Calculated properties

## hydrogen-terminated silicon (100)-(2×1) with one hydrogen atom at each end of every dimer, band of the antisymmetric C-H stretch of CH2 bonded to C and N (one mode per cell) at the reacting site after the step Si-H* + Hf(NEtMe)4 → Si-Hf(NEtMe)3* + HNEtMe, supercell cross-section 1.2 nm²
r2SCAN+rVV10 results
remark: the product may have lower forms
harmonic wavenumber: 2935 cm-1
anharmonic wavenumber (Morse estimate): 2796 cm-1
harmonic wavenumber with D in place of H: 2171 cm-1

## amorphous SiO2 with a surface OH density of 4.1 nm⁻², band of the rock of CH3 bonded to N (mixed with the antisymmetric N-C stretch of CH3 bonded to N; the 4th highest in wavenumber of 4 such; one mode per cell) at the reacting site before the step O-H* + O-SiMe2(NMe2)* → (O)2SiMe2* + HNMe2 (earlier: SiMe2(NMe2)2 binds at O-H and loses NMe2 as HNMe2), supercell cross-section 1.5 nm²
rev-vdW-DF2 results
remark: such values missed their lab check in r2SCAN+rVV10; one small patch, and a learned potential made the glass
harmonic wavenumber: 1037 cm-1

## monoclinic hafnia, N_i-N_i pair, charge -2, at a 3-fold site of O, C1 symmetry, local vibrational mode: the only one, mainly a stretch of N-N
PBEsol at r2SCAN's lattice results
remark: its lab check passed, but had no case like this
harmonic wavenumber: 1549 cm-1

## (0001)-oriented β-Si3N4 with 6.0 NH2 and 6.0 NH surface species per nm², loss peak (mostly the antisymmetric N-H stretch of weakly hydrogen-bonded NH2 bonded to Si) in the infrared difference spectrum (after less before, reacting groups only, field normal to the surface, 20 cm-1 line width) of the step N-H* + SiMe3(NMe2) → N-SiMe2(NMe2)* + CH4, supercell cross-section 1.5 nm²
r2SCAN+rVV10 results
remark: such values missed their lab check in r2SCAN+rVV10; the product may have lower forms
harmonic wavenumber: 3600 cm-1

## 4H-SiC [P63mc], B on C's site next to interstitial C, 4H polytype, charge -1, Cs symmetry, local vibrational mode: the highest of 3 found about its light atoms, shared by the defect's C and B
PBEsol at r2SCAN's lattice results
harmonic wavenumber: 1340 cm-1